r2SCAN+D4 run on Cl2N2S3 (space group P2_1, #4), 2D sheet, 3-layer stack finished: cleavage energy Ecl = 0.27 J m-2
GGA-PBEsol run on Hg4Se4TeZn (space group Imm2, #44) finished: V/N = 28.7 A^3/atom
HSE run on CoNi2PtRh4 (space group Cm, #8) finished: DOS within ~0.4 eV of EF = 0.566 states/eV per atom, spin polarisation near the Fermi level = -20.13 %, maximum atom-resolved spin moment = 2.431 μB
GGA-PBEsol run on PtTe2Ti6 (space group P-62m, #189) finished: elastic stiffness coefficient c33 = 190.8 GPa, elastic stiffness coefficient c44 = 62.99 GPa, polycrystalline Poisson's ratio ν (Hill average) = 0.315, speed of sound (longitudinal, polycrystalline) = 5.251 km s⁻¹, transverse acoustic velocity vT in polycrystalline form = 2.730 km s⁻¹, θD from elastic constants = 349.8 K
PET-MAD-S 1.6 (machine-learned potential) run on WAs2 (space group C2/m), neutral W interstitial, 36-atom cell, W-rich finished: formation energy = 3.94 eV
r²SCAN run on Ga5Zr3 (space group Cmcm, #63) finished: lattice parameter along the a axis = 8.864 Å, lattice parameter b = 7.099 Å, cell length c = 9.019 Å
HSE run on Cd2MgS5Zn2 (010) surface (space group Imm2, #44), film 7.9 angstroms in thickness finished: mean distance to the closest neighbouring atom = 2.377 Å, separation of the film's two opposite outermost atomic planes = 6.606 Å, shortest interatomic distance = 2.295 Å
WC run on TiTe4 (space group P4/mcc), (110) surface, 13.7 Å film finished: DOS within ~0.2 eV of EF = 0.349 states/eV per atom
GGA-PBEsol run on NiPd2Zn3 (space group P4/mmm, #123) finished: incompressibility = 169 GPa
r²SCAN run on HfRhCuAl (space group F-43m), Nb substituting for Hf, 1 in 8 finished: DOS within ~0.4 eV of EF = 0.538 states/eV per atom
HSE run on MnAsS4, neutral S-on-As antisite in a sheet, 36-atom cell finished: DOS within ~0.4 eV of EF = 0.139 states/eV per atom, spin polarisation near the Fermi level = 10.09 %, net spin magnetic moment per cell = 13.78 μB, maximum atom-resolved spin moment = 3.176 μB
r2SCAN+D3(BJ)-ATM run on S5SeZn6 (space group C222, #21) finished: enthalpy of formation = -0.99 eV atom⁻¹